- Mg$_{2}$AgGa (space group P4/mmm): r2SCAN meta-GGA colour CIELAB (L*) 92, colour CIELAB (a*) 5, colour CIELAB (b*) 3, colour CIELAB (C*) 6
- BaSrFe$_{4}$O$_{8}$ (space group Cmc2$_{1}$): r2SCAN+U bulk modulus 75 GPa
- NiGeIrO$_{6}$ (space group P$\bar{3}$1c): r2SCAN+U field gradient Vzz (Ni) -0.65 ×10²¹ V/m², field gradient's asymmetry (Ni) 0.40, quadrupole coupling size (Ni) 2.55 MHz, highest NQR line (Ni) 1.31 MHz, field gradient Vzz (Ge) 1.96 ×10²¹ V/m², field gradient's asymmetry (Ge) 0.44
- V$_{3}$Ni$_{6}$Ga (space group P2$_{1}$/m): r2SCAN meta-GGA states at the Fermi level per eV per atom of its element (V 3d) 1.14, states at the Fermi level per eV per atom of its element (Ni 3d) 0.63, states at the Fermi level per eV per atom of its element (Ga 4s) 0.038, states at the Fermi level per eV per atom of its element (Ga 4p) 0.18
- RbAtCl$_{4}$ (space group I4/mcm): HSE06 hybrid DFT theoretical least direct gap 3.39 eV, theoretical band gap with spin-orbit coupling 3.39 eV, theoretical least direct gap with spin-orbit coupling 3.51 eV
- Tl$_{3}$MnSb$_{2}$Se$_{6}$ (space group C2/m): r2SCAN+rVV10 energy of formation -0.5 eV/atom
- Ba$_{3}$Ga$_{2}$Ge$_{2}$ (space group C2/m): r2SCAN meta-GGA electrons per atom (filled shells, Ge 4s) 1.6, band centre from the Fermi level (filled shells, Ge 4s) -7.89 eV, electrons per atom (filled shells, Ge 4p) 3.6, band centre from the Fermi level (filled shells, Ge 4p) -1.73 eV
- Ta7Mo (space group Cmmm): r2SCAN meta-GGA mean Bader charge (Ta) 0.09 e, mean Bader charge (Mo) -0.60 e
- Er(ClO$_{4}$)$_{3}$·H$_{2}$O (space group P$\bar{1}$): r2SCAN shifted to the HSE06 gap (remark: 4f levels left out) onset of direct absorption at 1 per μm 7.71 eV, theoretical onset above band gap 0.04 eV, onset of direct absorption at 10 per μm 7.96 eV, direct absorption at 589 nm 0.00 per μm, efficiency of an ideal solar cell 0.5 μm thick by direct absorption 0.0 %
- La$_{2}$SnBi$_{4}$ (space group I4/mmm): r2SCAN+rVV10 resistivity times mean free path along worst axis 26.1 ×10⁻¹⁶ Ω m²
- CsTlOsCl$_{6}$ (space group C2): r2SCAN+rVV10 shifted to the HSE06 gap refractive index at long wavelengths 1.97, electronic permittivity 3.87, birefringence at long wavelengths 0.257, birefringence at 589 nm 1.173, onset of direct absorption at 1 per μm 1.45 eV, theoretical onset above band gap 0.03 eV
- Cu$_{2}$PtSn (space group Pmmn): r2SCAN meta-GGA absorption of a small sphere in water (400 to 700 nm) 20 μm²/μm³, absorption of a small sphere in water (700 to 1350 nm) 4.9 μm²/μm³
- CaNi4O8 (space group R-3m): r2SCAN+U Neel temperature 2.7 K, mean field temperature 6.6 K, Curie Weiss temperature -14 K
- BaRh$_{2}$Ge$_{2}$ (space group P2$_{1}$/c): r2SCAN meta-GGA states at the Fermi level per eV per atom of its element (Ba 5d) 0.34, states at the Fermi level per eV per atom of its element (Rh 4d) 0.33, states at the Fermi level per eV per atom of its element (Ge 4s) 0.030, states at the Fermi level per eV per atom of its element (Ge 4p) 0.27
- Cs$_{4}$In$_{2}$S$_{5}$ (space group P$\bar{1}$): r2SCAN+rVV10 mean Bader basin volume (Cs) 38.6 Å³, mean Bader basin volume (In) 19.1 Å³, mean Bader basin volume (S) 36.8 Å³
- K2LiZn3F12 (space group R-3m): r2SCAN meta-GGA energy of formation -2.3 eV/atom